Simulation summary

r2SCAN+rVV10 gives a slab model of the tetragonal ZrO2 (100) surface (P42/nmc, free-standing, 8 cation layers) (hkl in the 3.6 × 3.6 × 5.2 Å cell setting, 2 H2O/37 Å² adsorbed on each face) (remark: not checked against measurements; sensitive to the arrangement of H) an absolute vacuum-level difference between the two surfaces of 0.00 eV.
r2SCAN+rVV10 gives a slab model of the tetragonal HfO2 (100) surface (P42/nmc, free-standing, 8 cation layers) (hkl in the 3.6 × 3.6 × 5.2 Å cell setting, 3 NH3/37 Å² adsorbed on each face) (remark: not checked against measurements; some molecules are loosely bound and turn easily; sensitive to the arrangement of H) an absolute vacuum-level difference between the two surfaces of 0.06 eV.
LDA on r2SCAN+rVV10 geometries predicts that a free-standing (110) film of 8 cation layers cut from monoclinic (P21/c) Hf0.5Zr0.5O2 (Hf and Zr in alternate planes, with 3 × (O replaced by NH) on each face per 38 Å² cell) (remark: not checked against measurements; sensitive to the arrangement of H) has an absolute vacuum-level difference between the two surfaces of 0.00 eV.